Within DFT (PBE), Sc<sub>2</sub>TaNbO<sub>8</sub> (#5) is found to have a longitudinal sound speed in the polycrystalline material of 6.063 km s⁻¹, a transverse elastic wave velocity in the polycrystal of 2.992 km s⁻¹ and a Debye temperature derived from elastic moduli of 445.9 K.
PtAuIn4 (R-3m) was studied in DFT (PBE), where its E<sub>f</sub> equals -0.36 eV/atom.